C4HfNb3 [No. 59] by DFT-PBEsol → electronic density of states near the Fermi level (within about 0.4 eV) 0.442 states/eV per atom
Ti3MoSi8 [C222] by DFT-PBEsol → electronic density of states near the Fermi level (within about 0.4 eV) 0.320 states/eV per atom
Ag2Al2Co [No. 166], antiferromagnetic order between adjacent (11-20) planes by DFT-PBE → electronic density of states near the Fermi level (within about 0.4 eV) 0.562 states/eV per atom, max. atomic spin moment ms 0.272 Bohr magnetons, E − E(FM start) 14.24 meV per Co atom
CoCu [No. 12], ordered, space group C2/m by DFT-r2SCAN → electronic density of states near the Fermi level (within about 0.4 eV) 0.740 states/eV per atom, DOS spin polarization near EF -61.44 %, max. atomic spin moment ms 1.904 Bohr magnetons
BaMnZn2 [P4/mmm], spins ferromagnetic by LAK → electronic density of states near the Fermi level (within about 0.4 eV) 0.473 states/eV per atom, DOS spin polarization near EF -7.28 %, max. atomic spin moment ms 4.050 Bohr magnetons
C7GeSn8 [No. 156] by DFT (LDA) → electronic density of states near the Fermi level (within about 0.4 eV) 0.137 states/eV per atom
Ba2LaAg3O7 [Pmmm] by vdW-DF2 → electronic density of states near the Fermi level (within about 0.4 eV) 0.290 states/eV per atom
hexagonal GaMnPt [No. 194], spin polarization neglected by DFT-r2SCAN → electronic density of states near the Fermi level (within about 0.4 eV) 1.591 states/eV per atom, E − EFM (FM-initialized reference) 2170 meV per Mn atom